{"formula": "Ca4ZnO5", "sg": "I4, #79", "case": "under biaxial strain of +1% in the (001) plane", "xc": "r²SCAN", "computed direct gap Eg,dir [eV]": 3.722}
{"formula": "Mg8TiSi3O16", "sg": "Pm, #6", "xc": "evGW0@r2SCAN", "computed direct gap Eg,dir [eV]": 8.354}
{"formula": "C5H9Br4Hg2NO2", "sg": "P1", "case": "on the lattice of C5H9Cl4Hg2NO2", "xc": "HSE06+D3", "computed direct gap Eg,dir [eV]": 4.132, "hole effective mass (harmonic mean over directions) [m0]": 1.315}
{"formula": "LiBaH3", "sg": "Pm-3m, #221", "xc": "PBEsol+D3(BJ)", "computed direct gap Eg,dir [eV]": 2.465}
{"formula": "GeSi4C5", "sg": "Cm, #8", "xc": "HSE06@PBE", "computed direct gap Eg,dir [eV]": 2.941}
{"formula": "YRhH6", "sg": "R-3m, #166", "case": "uniaxially strained by -1% along [0001]", "xc": "r²SCAN", "computed direct gap Eg,dir [eV]": 2.426}
{"formula": "C4H8N2S3", "sg": "P21, #4", "case": "at a pressure of 3 GPa", "xc": "HSE06+D3", "computed direct gap Eg,dir [eV]": 2.317}
{"formula": "Mg2Zn3Se3Te2", "sg": "R3m, #160", "case": "at a pressure of 1 GPa", "xc": "SOGGA", "computed direct gap Eg,dir [eV]": 0.437}